DFT results

With r²SCAN, we obtain for BaAg2SiTe4 in I222 (remark: without LO-TO splitting) a highest Γ-point phonon frequency of 351 1/cm. With MACE-MPA-0 (machine-learned potential), we obtain for Zr2TaN3 in Immm (remark: without LO-TO splitting) a highest Γ-point phonon frequency of 460 1/cm. Calculations on CaSrBiAsO6 in R3 with PET-MAD-S 1.6 (machine-learned potential) (remark: without LO-TO splitting) yield a highest Γ-point phonon frequency of 697 1/cm. With EAM (force field), we obtain for Fe4Ag5 in I4/mmm (constrained to the Fe4Pt5 lattice) (remark: without LO-TO splitting) a highest Γ-point phonon frequency of 302 1/cm. With SevenNet-0 (machine-learned potential), we obtain for ordered In0.25Al0.75As0.25Sb0.75 in Cm (under biaxial strain of +1% in the (001) plane) (remark: without LO-TO splitting) a highest Γ-point phonon frequency of 291 1/cm. Calculations on ordered In0.2Ga0.6Al0.2P in R3m (constrained to the InGa3AlAs5 lattice) with GGA-PBEsol (remark: without LO-TO splitting) yield a highest Γ-point phonon frequency of 391 1/cm. With GGA-PBEsol, we obtain for ordered In0.5Ga0.5BSb2 in Amm2 (remark: without LO-TO splitting) a highest Γ-point phonon frequency of 502 1/cm. Calculations on Y3CuZrS7 in P63mc with GGA-PBEsol (remark: without LO-TO splitting) yield a highest Γ-point phonon frequency of 389 1/cm. With SevenNet-l3i5 (machine-learned potential), we obtain for NaMgBN2 in I-4m2 (remark: without LO-TO splitting) a highest Γ-point phonon frequency of 1671 1/cm. With PET-OMat-S (machine-learned potential), we obtain for Zn6S3Se2Te in R3m (remark: without LO-TO splitting) a highest Γ-point phonon frequency of 317 1/cm. With PET-OMAD-S (machine-learned potential), we obtain for Mg2PI in R3m (remark: without LO-TO splitting) a highest Γ-point phonon frequency of 301 1/cm. Calculations on Cd3HgS2Te2 in P3m1 (-1% uniaxial strain along [0001]) with N12 (remark: without LO-TO splitting) yield a highest Γ-point phonon frequency of 273 1/cm. Calculations on Ba2CaO3 in C2/c (applied [001]–[010] shear of +3.6%) with r2SCAN+D4 (remark: without LO-TO splitting) yield a highest Γ-point phonon frequency of 574 1/cm. Calculations on LiAg3TiSe4 in P-43m with r²SCAN (remark: without LO-TO splitting) yield a highest Γ-point phonon frequency of 291 1/cm. With MACE-MPA-0 (machine-learned potential), we obtain for Cu2HgGeS2Te2 in Fmm2 (remark: without LO-TO splitting) a highest Γ-point phonon frequency of 274 1/cm. With r²SCAN, we obtain for ZnCrF6 in R-3 (-2.4% strain applied along the [0001] axis) (remark: without LO-TO splitting) a highest Γ-point phonon frequency of 649 1/cm.